First-principles data

Calculations on orthorhombic BaSrZr2O6 (Amm2, No. 38) with RPBE yield a theoretical bandgap energy of 3.15 eV.
With PBEsol, we obtain for zinc-blende AlP (F-43m) (+3% uniaxial strain along [001]) a theoretical density of 2.332 g/cm3, a nearest-neighbor distance averaged over all atoms of 2.376 Å, a shortest P–X distance (X in the first shell) of 2.376 Å, a d_max from P to its first coordination shell of 2.376 Å and an average lateral strain of -0.978 %. Experimentally, unstrained AlP (F-43m) has a density of 2.424 g/cm³.